DFT results

Bi3Sb3Se4S2Te3 (P1); r2SCAN meta-GGA (remark: doubtful: it includes the strain energy of another functional's geometry); mixing enthalpy with respect to P$\bar{1}$ Bi$_{6}$Se$_{4}$S$_{2}$Te$_{3}$ and P$\bar{1}$ Sb$_{6}$Se$_{4}$S$_{2}$Te$_{3}$ -1.888 meV atom⁻¹